Computed values

gaseous HfCp(NH2)2, name: diamido(cyclopentadienyl)hafnium | binary-encounter-Bethe (BEB) theory on Hartree-Fock orbitals with an ωB97M-V threshold (remark: not checked against measurements; Hartree-Fock's electronic state may differ from DFT's) | 50 eV total electron ionisation (EI) cross-section 20.1 Å² | 70 eV total electron ionisation (EI) cross-section 21.0 Å² | 100 eV total electron ionisation (EI) cross-section 20.3 Å² | 200 eV total electron ionisation (EI) cross-section 16.0 Å² | 500 eV total electron ionisation (EI) cross-section 9.38 Å² | 1000 eV total electron ionisation (EI) cross-section 5.68 Å²